First-principles data

| Formula | Case | Method | Remark | Result |
|---|---|---|---|---|
| α-cristobalite SiO2(101) with 4.9 single silanols per nm² | Cl atom (in Cl4Ta; bonded to Ta) of the adsorbed product of the step O-H* + TaCl5 → O-TaCl4* + HCl, coverage 0.61 per nm² | HSE06 ΔSCF on r2SCAN+rVV10 geometries | not checked against measurements; the product may have lower forms | core-level Cl 2p3/2 binding-energy shift (relative to Cl bonded to Ta in gaseous TaCl5, the mean over its unlike such atoms) -0.56 eV |
| bare (010) surface of NiSi (space group Pnma, b < a and b < c) | Cl atom (bonded to Ti, and to Ni of the surface) of intact adsorbed TiCl4, coverage 0.89 × 10¹⁴ cm⁻² | PBEsol ΔSCF on r2SCAN+rVV10 geometries | not checked against measurements; the thin slab distorts; the surface is metastable, as it has a lower form; may be in another magnetic state; at best metastable, as a reacted form is lower | core-level Cl 2p3/2 binding-energy shift (relative to Cl bonded to Ti in gaseous TiCl4, after adding the adsorbate-free surface's work function) -2.68 eV |
| adsorbate-free Ge(100) with buckled Ge-Ge dimers in a p(2×2) arrangement | Cl atom (bonded to Hf; one of 3 alike) of intact adsorbed HfCl4, coverage 0.78 × 10¹⁴ cm⁻² | PBEsol ΔSCF on r2SCAN+rVV10 geometries | not checked against measurements | core-level Cl 2p3/2 binding-energy shift (relative to Cl bonded to Hf in gaseous HfCl4) -2.84 eV |
| Ru(0001)-p(2×2)-O (θ = 1/4, hcp sites) | Cl atom (bonded to B, and to 2 Ru of the surface) of intact adsorbed BCl3, coverage 0.99 × 10¹⁴ cm⁻² | r2SCAN ΔSCF on r2SCAN+rVV10 geometries | not checked against measurements; at best metastable, as a reacted form is lower | core-level Cl 2p3/2 binding-energy shift (relative to Cl bonded to B in gaseous BCl3, after adding the adsorbate-free surface's work function) -2.62 eV; initial-state part of the Cl 2p3/2 shift (relative to Cl bonded to B in gaseous BCl3, after adding the adsorbate-free surface's work function) 0.81 eV; final-state (screening) part of the Cl 2p3/2 shift (relative to Cl bonded to B in gaseous BCl3, after adding the adsorbate-free surface's work function) -3.43 eV |
| adsorbate-free Ir(111) | Cl atom (bonded to Mo, and to Ir of the surface; Cl-Mo 2.42 Å, Cl-surface Ir 2.44 Å) of intact adsorbed MoO2Cl2, coverage 0.98 × 10¹⁴ cm⁻² | r2SCAN ΔSCF on r2SCAN+rVV10 geometries | not checked against measurements; partly dissociated, with a bond stretched by over 18%; at best metastable, as a reacted form is lower | core-level Cl 2p3/2 binding-energy shift (relative to Cl bonded to Mo in gaseous MoO2Cl2, after adding the adsorbate-free surface's work function) -2.51 eV; initial-state part of the Cl 2p3/2 shift (relative to Cl bonded to Mo in gaseous MoO2Cl2, after adding the adsorbate-free surface's work function) 0.32 eV; final-state (screening) part of the Cl 2p3/2 shift (relative to Cl bonded to Mo in gaseous MoO2Cl2, after adding the adsorbate-free surface's work function) -2.83 eV |
| hydroxyl-covered monoclinic HfO2(-111) with OH densities of 2.3 nm⁻² (terminal) and 2.3 nm⁻² (bridging) | Cl atom (in Cl3Si; bonded to Si, and to Hf of the surface; one of 2 alike) of reacted SiCl4 (split into Cl3Si (on Hf and O) and Cl (on Hf)), coverage 0.76 × 10¹⁴ cm⁻² | r2SCAN ΔSCF on r2SCAN+rVV10 geometries | not checked against measurements; other products may be lower | core-level Cl 2p3/2 binding-energy shift (relative to Cl bonded to Si in gaseous SiCl4) -1.95 eV; initial-state part of the Cl 2p3/2 shift (relative to Cl bonded to Si in gaseous SiCl4) -0.47 eV; final-state (screening) part of the Cl 2p3/2 shift (relative to Cl bonded to Si in gaseous SiCl4) -1.48 eV |
| adsorbate-free Co(0001) | Cl atom (in Cl4Mo; bonded to Mo, and to 2 Co of the surface) of reacted MoCl5 (split into Cl4Mo (on Co) and Cl (on Co)), coverage 1.19 × 10¹⁴ cm⁻² | PBEsol ΔSCF on r2SCAN+rVV10 geometries | not checked against measurements; other products may be lower | core-level Cl 2p3/2 binding-energy shift (relative to Cl bonded to H in gaseous HCl, after adding the adsorbate-free surface's work function) -3.50 eV |
| clean amorphous InGaZnO4 | Cl atom (in Cl3Si; bonded to Si; one of 2 alike) of reacted SiCl4 (split into Cl3Si (on O and Zn) and Cl (on Ga)), coverage 0.86 × 10¹⁴ cm⁻² | HSE06 ΔSCF on r2SCAN+rVV10 geometries | not checked against measurements; one small patch, and a learned potential made the glass; other products may be lower | core-level Cl 2p3/2 binding-energy shift (relative to Cl bonded to Si in gaseous SiCl4) -0.80 eV |
| clean amorphous Al2O3 | Cl atom (in Cl3Ti; bonded to Ti; Cl-Ti 2.17 Å) of reacted TiCl4 (split into Cl3Ti (on Al and O) and Cl (on Al)), coverage 0.90 × 10¹⁴ cm⁻² | r2SCAN ΔSCF on r2SCAN+rVV10 geometries | not checked against measurements; one small patch, and a learned potential made the glass; other products may be lower | core-level Cl 2p3/2 binding-energy shift (relative to Cl bonded to Ti in gaseous TiCl4) -0.73 eV; initial-state part of the Cl 2p3/2 shift (relative to Cl bonded to Ti in gaseous TiCl4) 0.14 eV; final-state (screening) part of the Cl 2p3/2 shift (relative to Cl bonded to Ti in gaseous TiCl4) -0.87 eV |
| adsorbate-free Si(100) with buckled Si-Si dimers in a p(2×2) arrangement | Cl atom (in Cl2MoO; bonded to Mo; Cl-Mo 2.23 Å) of reacted MoOCl4 (split into Cl2MoO (on Si) and 2 × Cl (on Si)), coverage 0.85 × 10¹⁴ cm⁻² | r2SCAN ΔSCF on r2SCAN+rVV10 geometries | not checked against measurements; other products may be lower; less sure, as electrons probably drifted into a level that the hole pulls down | core-level Cl 2p3/2 binding-energy shift (relative to Cl bonded to Mo in gaseous MoOCl4) -1.82 eV; final-state (screening) part of the Cl 2p3/2 shift (relative to Cl bonded to Mo in gaseous MoOCl4) -1.74 eV |
| Si3N4(0001) (β phase, NH2: 6.0 nm⁻², NH: 6.0 nm⁻²) | Cl atom (in Cl4H2NSi2; bonded to Si; Cl-Si 2.05 Å; one of 3 alike) of the adsorbed product of the step N-Si(SiCl3)Cl2* + NH3 → N-Si(SiCl3)Cl(NH2)* + HCl (earlier: Si2Cl6 binds at N-H and loses Cl as HCl; SiCl3 = trichlorosilyl), coverage 0.67 × 10¹⁴ cm⁻² | HSE06 ΔSCF on r2SCAN+rVV10 geometries | not checked against measurements; the product may have lower forms | core-level Cl 2p3/2 binding-energy shift (relative to Cl bonded to Si in gaseous Si2Cl6) -2.15 eV |
| bare C54-TiSi2(001) | Cl atom (bonded to Al, and to Ti of the surface; one of 3 alike) of intact adsorbed AlCl3, coverage 0.64 per nm² | RPBE ΔSCF on r2SCAN+rVV10 geometries | not checked against measurements; the thin slab distorts; the surface is metastable, as it has a lower form; at best metastable, as a reacted form is lower; a bond of the surface opens | core-level Cl 2p3/2 binding-energy shift (relative to Cl bonded to Al in gaseous AlCl3, after adding the adsorbate-free surface's work function) -3.43 eV |
| bare CoSi2(111), ending in a Si-Co-Si trilayer | Cl atom (in BCl2; bonded to B) of reacted BCl3 (split into BCl2 (on Co and Si) and Cl (on Co and Si)), coverage 0.91 per nm² | PBEsol ΔSCF on r2SCAN+rVV10 geometries | not checked against measurements; other products may be lower | core-level Cl 2p3/2 binding-energy shift (relative to Cl bonded to B in gaseous BCl3, after adding the adsorbate-free surface's work function) -2.60 eV |
| Mo(110)-(2×1)-O (θ = 1/2, 3-fold hollow sites) | Cl atom (bonded to Mo; Cl-Mo 2.23 Å; one of 2 alike) of intact adsorbed MoCl5, coverage 0.89 × 10¹⁴ cm⁻² | r2SCAN ΔSCF on r2SCAN+rVV10 geometries | not checked against measurements; partly dissociated, with a bond stretched by over 18%; at best metastable, as a reacted form is lower | core-level Cl 2p3/2 binding-energy shift (relative to Cl bonded to H in gaseous HCl, after adding the adsorbate-free surface's work function) -4.14 eV; initial-state part of the Cl 2p3/2 shift (relative to Cl bonded to H in gaseous HCl, after adding the adsorbate-free surface's work function) 0.20 eV; final-state (screening) part of the Cl 2p3/2 shift (relative to Cl bonded to H in gaseous HCl, after adding the adsorbate-free surface's work function) -4.34 eV |
| bare W(110) | Cl atom (bonded to 3 W of the surface) of reacted HfCp2Cl2 (split into C10H9ClHf (on W), H (on W) and Cl (on W)), coverage 0.88 per nm² | RPBE ΔSCF on r2SCAN+rVV10 geometries | not checked against measurements; other products may be lower | core-level Cl 2p3/2 binding-energy shift (relative to Cl bonded to Hf in gaseous HfCp2Cl2, after adding the adsorbate-free surface's work function) 0.28 eV |
| bare RuAl (110) substrate | Cl atom (bonded to Mo, and to 2 Ru of the surface; one of 2 alike) of intact adsorbed MoOCl4, coverage 1.00 × 10¹⁴ cm⁻² | PBEsol ΔSCF on r2SCAN+rVV10 geometries | not checked against measurements; at best metastable, as a reacted form is lower | core-level Cl 2p3/2 binding-energy shift (relative to Cl bonded to Mo in gaseous MoOCl4, after adding the adsorbate-free surface's work function) -2.02 eV |
| bare NiAl (110) substrate | Cl atom (bonded to Al, and to Al of the surface; one of 2 alike) of intact adsorbed AlCl3, coverage 1.08 × 10¹⁴ cm⁻² | r2SCAN ΔSCF on r2SCAN+rVV10 geometries | not checked against measurements | core-level Cl 2p3/2 binding-energy shift (relative to Cl bonded to Al in gaseous AlCl3, after adding the adsorbate-free surface's work function) -2.70 eV; initial-state part of the Cl 2p3/2 shift (relative to Cl bonded to Al in gaseous AlCl3, after adding the adsorbate-free surface's work function) 0.02 eV; final-state (screening) part of the Cl 2p3/2 shift (relative to Cl bonded to Al in gaseous AlCl3, after adding the adsorbate-free surface's work function) -2.72 eV |
| adsorbate-free Cu(111) | Cl atom (bonded to 3 Cu of the surface) of reacted Si2Cl6 (split into Cl5Si2 (on Cu) and Cl (on Cu)), coverage 1.14 × 10¹⁴ cm⁻² | r2SCAN ΔSCF on r2SCAN+rVV10 geometries | not checked against measurements; other products may be lower | core-level Cl 2p3/2 binding-energy shift (relative to Cl bonded to Si in gaseous Si2Cl6, after adding the adsorbate-free surface's work function) -3.32 eV; initial-state part of the Cl 2p3/2 shift (relative to Cl bonded to Si in gaseous Si2Cl6, after adding the adsorbate-free surface's work function) -0.31 eV; final-state (screening) part of the Cl 2p3/2 shift (relative to Cl bonded to Si in gaseous Si2Cl6, after adding the adsorbate-free surface's work function) -3.01 eV |